a Si9C9F(0001) slab in P-3m1, no. 164 was studied in r2SCAN+rVV10, where its semilocal electron affinity χ = E_vac − EC equals 6.05 eV and its semi-local DFT ionization potential (IP) equals 7.66 eV. a Bi3InO6(21-34) slab in R-3, no. 148 was studied in r2SCAN+rVV10 (remark: a learned potential puts a cut that couldn't be used 0.16 J/m² lower), where its semilocal electron affinity χ = E_vac − EC equals 2.52 eV and its semi-local DFT ionization potential (IP) equals 5.13 eV. In experiments on KI (Fm-3m), the electron affinity is 1.1 eV and the ionisation energy is 7.19 eV (photoelectric threshold). Within r2SCAN+rVV10, the (110) surface of KI in Pm-3m (remark: about 0.4 eV more on a face of like energy) is found to have a semilocal electron affinity χ = E_vac − EC of 1.31 eV and a semi-local DFT ionization potential (IP) of 5.38 eV. Within r2SCAN+rVV10, a Na2AsSe2S(110) slab in C2/m, no. 12 (remark: the crystal distorts in a learned potential) is found to have a semilocal electron affinity χ = E_vac − EC of 3.62 eV and a semi-local DFT ionization potential (IP) of 5.22 eV. a Gd2MgZrO6(11-20) slab in R3, no. 146 was studied in r²SCAN (remark: about 0.4 eV less on a face of like energy), where its semilocal electron affinity χ = E_vac − EC equals 1.68 eV and its semi-local DFT ionization potential (IP) equals 6.52 eV. Within r2SCAN+rVV10, the (112) surface of Ac2GaN3 in Cmcm (remark: about 1.4 eV more on a face of like energy; the crystal distorts in a learned potential) is found to have a semilocal electron affinity χ = E_vac − EC of 1.49 eV and a semi-local DFT ionization potential (IP) of 2.99 eV. a CuAlF6(011) slab in P21/c, no. 14 was studied in r2SCAN+rVV10, where its semilocal electron affinity χ = E_vac − EC equals 9.23 eV and its semi-local DFT ionization potential (IP) equals 11.23 eV. Within r²SCAN, the (10-2) surface of Cs3BS3 in P21/c is found to have a semilocal electron affinity χ = E_vac − EC of 0.64 eV and a semi-local DFT ionization potential (IP) of 3.52 eV. Within r2SCAN+rVV10, a Ba3SrTi4O12(310) slab in I4mm, no. 107 (remark: a learned potential puts a cut that couldn't be used 0.13 J/m² lower) is found to have a semilocal electron affinity χ = E_vac − EC of 3.59 eV and a semi-local DFT ionization potential (IP) of 5.83 eV. Within r²SCAN, the (10-11) surface of Li6TeS2 in P-31m is found to have a semilocal electron affinity χ = E_vac − EC of 2.05 eV and a semi-local DFT ionization potential (IP) of 5.01 eV. The (11-1) surface of Be2Si2As3P in C2 was studied in r2SCAN+rVV10, where its semilocal electron affinity χ = E_vac − EC equals 4.24 eV and its semi-local DFT ionization potential (IP) equals 5.44 eV. Within r2SCAN+rVV10, a Cs3LiAg2TeS2(130) slab in Cmcm, no. 63 is found to have a semilocal electron affinity χ = E_vac − EC of 1.54 eV and a semi-local DFT ionization potential (IP) of 2.97 eV. Within r2SCAN+rVV10, a Sr2SF2(10-12) slab in P-3m1, no. 164 is found to have a semilocal electron affinity χ = E_vac − EC of 1.23 eV and a semi-local DFT ionization potential (IP) of 4.83 eV. a Rb3BO3(100) slab in P21/c, no. 14 was studied in r²SCAN, where its semilocal electron affinity χ = E_vac − EC equals -0.75 eV and its semi-local DFT ionization potential (IP) equals 2.45 eV. Within r2SCAN+rVV10, the (010) surface of ZnSbO3F in P-1 is found to have a semilocal electron affinity χ = E_vac − EC of 5.92 eV and a semi-local DFT ionization potential (IP) of 7.89 eV. The (0001) surface of NiSnO3 in R-3 was studied in r2SCAN+U+rVV10, where its semilocal electron affinity χ = E_vac − EC equals 3.60 eV and its semi-local DFT ionization potential (IP) equals 6.00 eV.